| compound | symmetry | theory | result |
|---|---|---|---|
| meisserite (Na<sub>5</sub>UO<sub>2</sub>(HSO<sub>4</sub>)(SO<sub>4</sub>)<sub>3</sub>·H<sub>2</sub>O) | - | r2SCAN | field gradient Vzz (U) 101 ×10²¹ V/m²; field gradient's asymmetry (U) 0.07 |
| Zn<sub>5</sub>Au<sub>2</sub>Mn | I4/mmm | r2SCAN | elastic constant (C11) 144 GPa; elastic constant (C12) 83.8 GPa; elastic constant (C13) 93.5 GPa; elastic constant (C33) 128 GPa; elastic constant (C44) 58.0 GPa; elastic constant (C66) 46.8 GPa |
| KCd<sub>3</sub>Cl<sub>7</sub>·4H<sub>2</sub>O | P2<sub>1</sub>/m | r²SCAN with spin–orbit coupling | r2SCAN gap with the coupling 4.21 eV |
| potassium palladium(II) chloride | P4/mmm | r²SCAN+rVV10 | electron density of states mass 1.5 m_e; effective density of conduction states at 300 K 4.8e+19 per cm³; distance to the next conduction band 4.36 eV; hole mass 2.9 m_e; hole density of states mass 6.1 m_e; effective density of valence states at 300 K 3.8e+20 per cm³ |
| RbPd2Se3 | R-3m | HSE06 | computed least direct gap 1.31 eV; computed band gap with spin-orbit coupling 1.15 eV; computed least direct gap with spin-orbit coupling 1.15 eV |
| AlPtZr<sub>4</sub> | I422 | r2SCAN | nearest neighbours (Pt–Al) 2.66 Å; nearest neighbours (Zr–Pt) 2.89 Å |
| Y<sub>4</sub>AsPSe<sub>2</sub> | P2/m | r2SCAN | states at the Fermi level per eV per atom of its element (Y 4d) 0.58; states at the Fermi level per eV per atom of its element (As 4s) 0.003; states at the Fermi level per eV per atom of its element (As 4p) 0.077; states at the Fermi level per eV per atom of its element (P 3p) 0.063; states at the Fermi level per eV per atom of its element (Se 4p) 0.077 |
| tetragonal ordered Ba0.5Sr0.5RhN | P-4m2, tetragonal | r2SCAN | volume 19 Å³ per atom |